Calculated properties

At the HSEsol level, Ga₄SiGeTe₂ in #82 (remark: doubtful: it includes the strain energy of another functional's geometry) shows a mixing energy relative to Ga₂GeTe and Ga₂SiTe in the I-42d structure of 0.400 meV per atom.